Computed values

- Ba₂MnO₄ in I4/mmm, no. 139: vdW-DF-cx (remark: not the ground state; doubtful: it includes the strain energy of another functional's geometry) formation energy -2.7 eV per atom
- Zr2NbTe6 in C2/m, sheet, 1 layer: PET-MAD-S 1.6 (machine-learned potential) (remark: doubtful: it includes the strain energy of another functional's geometry) formation energy -0.8 eV per atom
- Pb₄AsI₅ in C2/m, no. 12: PET-MAD-S 1.6+D3(BJ) (machine-learned potential) formation energy -0.8 eV per atom
- MgCdSSe in Pmn2₁, no. 31: r2SCAN+D3(BJ) formation energy -1.2 eV per atom
- BaIrNiAs₂ in I4̄m2, no. 119: rev-vdW-DF2 (remark: doubtful: it includes the strain energy of another functional's geometry) formation energy -0.6 eV per atom
- VOF in Pnma, no. 62: DFT-r2SCAN formation energy -2.9 eV per atom
- Au₃AgCu₂ in P4/mmm, no. 123: DFT-PBEsol formation energy -0.1 eV per atom
- TiIrGe in Pnma, no. 62: DFT-r2SCAN formation energy -0.8 eV per atom
- ZrCoSi in Pnma, no. 62: vdW-DF-cx (remark: doubtful: it includes the strain energy of another functional's geometry) formation energy -0.9 eV per atom
- K₃MoO₃F₃ in R3, no. 146: DFT-HSE06 formation energy -2.5 eV per atom
- WReSe₄ in Pmmn, no. 59: DFT (LDA) (remark: doubtful: it includes the strain energy of another functional's geometry) formation energy -0.3 eV per atom
- Rb₄CdZnSn₂ in C2/m, no. 12: optB88-vdW (remark: doubtful: it includes the strain energy of another functional's geometry) formation energy -0.3 eV per atom
- Cr2MnZnF8 in C2/m: r2SCAN+rVV10 (remark: not the ground state; doubtful: it includes the strain energy of another functional's geometry) formation energy -2.7 eV per atom
- Ir₄Pt₄Cu₅Ni in P1, no. 1: DFT-r2SCAN formation energy 0.0 eV per atom
- MnCo₂Se₆ in C2/m, no. 12: DFT (LDA) formation energy -0.4 eV per atom
- Au₃Al₃Se₅S in Cm, no. 8: r2SCAN+SOC formation energy -0.6 eV per atom
- Fe₃CoNi₂Ge₃ in Amm2, no. 38: SevenNet-l3i5 (machine-learned potential) formation energy -0.2 eV per atom
- Sr2Pd4InGa in C2/c: SCAN+rVV10 (remark: doubtful: it includes the strain energy of another functional's geometry) formation energy -0.7 eV per atom
- Pt5Ni4Cu in P4/mmm: MACE-MPA-0 (machine-learned potential) formation energy -0.1 eV per atom
- PtSSe in R3̄m, no. 166: PET-OMat-S (machine-learned potential) (remark: doubtful: it includes the strain energy of another functional's geometry) formation energy -0.3 eV per atom
- TiWP₂ in P3̄m1, no. 164: DFT-r2SCAN formation energy -0.8 eV per atom
- VTeSe₄ in P1̄, no. 2: OFR2 (remark: doubtful: it includes the strain energy of another functional's geometry) formation energy -0.3 eV per atom
- K2PtCl6-type K₂TiCl₆: TM (remark: doubtful: it includes the strain energy of another functional's geometry) formation energy -1.9 eV per atom; vs measured: formation enthalpy -2.012 eV/atom
- CaAuAgIn in F4̄3m, no. 216: DFT-HSE06 (remark: doubtful: it includes the strain energy of another functional's geometry) formation energy -0.5 eV per atom
- YTiCu₆ in Pmm2, no. 25: MS-PBEl (remark: doubtful: it includes the strain energy of another functional's geometry) formation energy -0.1 eV per atom
- ZrTaCSn in P3̄m1, no. 164: PET-OMAD-S (machine-learned potential) formation energy -0.7 eV per atom
- BaAg₃Sb₂ in C2/m, no. 12: DFT-r2SCAN formation energy -0.5 eV per atom
- Ca₂MgRh₃ in P6₃/mmc, no. 194: MACE-MPA-0 (machine-learned potential) formation energy -0.5 eV per atom
- Na4H4Cl5F3 in Cm: DFT-HSE06 formation energy -1.6 eV per atom
- Hf₃Pd₃BiSb₂ in P6̄2m, no. 189: DFT-HSE06 (remark: doubtful: it includes the strain energy of another functional's geometry) formation energy -0.6 eV per atom
- Ba₂SrCl₆ in P6̄2m, no. 189: SCAN formation energy -2.9 eV per atom
- Sc3As2S in C2/c: TM (remark: doubtful: it includes the strain energy of another functional's geometry) formation energy -1.7 eV per atom